{"compound": "MFM capacitor at V = 0 (film: Pca21 Hf0.5Zr0.5O2 (111), both electrodes: Ru (0001))", "system": "6 cation planes thick, ordered alloy, hcp Ru strained to fit the film, abrupt single-domain model, polarization counted from cubic fluorite, with Ta in place of all the outermost cations and 1/2 O added for each outermost cation at its top interface, polarized toward the top interface", "method": "PBEsol on r2SCAN+rVV10 geometries", "remark": "not checked against measurements; the film became distorted at an interface", "normal component of the electric field within the film (negative if directed against the polarisation) [MV/cm]": -2.4}
{"compound": "wurtzite-phase Al0.67Sc0.33N(0001) layer between two aluminum (111) contacts held at the same potential", "system": "12-cation-layer monodomain film, zigzag-chain ordering of the minority cation, abrupt interfaces, face-centered cubic aluminum strained to match", "method": "PBEsol on r2SCAN+rVV10 geometries", "remark": "not checked against measurements; an electrode reconstructed", "normal component of the electric field within the film (negative if directed against the polarisation) [MV/cm]": 0.6}
{"compound": "metal-ferroelectric-metal stack of (001)-oriented P4mm PbTiO3 and Pt(001) electrodes at zero bias", "system": "abrupt interfaces, fcc Pt metal strained to match a single-domain, TiO2-terminated film of 17 cation planes, biaxial film strain -2%", "method": "TASK on r2SCAN+rVV10 geometries", "remark": "not checked against measurements", "normal component of the electric field within the film (negative if directed against the polarisation) [MV/cm]": 0.4}
{"compound": "shorted Mo(110)/t-Hf0.5Zr0.5O2(100) (P42/nmc)/Mo(110) capacitor", "system": "8 cation planes thick, ordered alloy, clamped to the polar phase's lattice, pseudocubic indices, fourfold axis in the plane along the polar phase's long axis, bcc Mo strained to fit the film, abrupt single-domain model", "method": "TASK on r2SCAN+rVV10 geometries", "remark": "not checked against measurements", "out-of-plane E-field magnitude inside the film [MV/cm]": 0.1}